Calculated properties

Substitutional C on the N site (next to 3 Mg and 3 Mo) in Mo₂ZnMgN₄ (P3̄m1) (1 of 16 replaced) was studied in GGA-PBEsol, where its substitution energy equals 2.61 eV. Within r²SCAN, substitutional W on the Nb site in NbHfBaNaO₆ (F4̄3m) (1 of 4 replaced) (remark: doubtful) is found to have a substitution energy of 2.85 eV. Within PET-OMat-S (machine-learned potential), substitutional Ru on the Rh site in Rh₂Lu Laves phase (1 of 16 replaced) is found to have a substitution energy of 0.71 eV. Within HSE06, substitutional In on the Ga site in Ga₂Ag₂SSe₃ (C2) (1 of 8 replaced) (remark: doubtful: it includes the strain energy of another functional's geometry) is found to have a substitution energy of 0.23 eV. Within PET-OMAD-S (machine-learned potential), P substituting for Te in GaBiTe2 (R-3m) (1 in 14) is found to have a substitution energy of 0.50 eV. Substitutional Pt on the Ru site in pyrite-type ruthenium(IV) oxide (1 of 8 replaced) was studied in r²SCAN+SOC, where its substitution energy equals 1.51 eV. Within MACE-MPA-0 (machine-learned potential), Ge substituting for O in α-Ga2O3 (R-3c) (1 in 24) is found to have a substitution energy of 8.10 eV. Substitutional Si on the Zn site (site 2 of 5) in zinc sulphide (Cm) (1 of 15 replaced) was studied in LDA (remark: doubtful: it includes the strain energy of another functional's geometry), where its substitution energy equals 2.89 eV.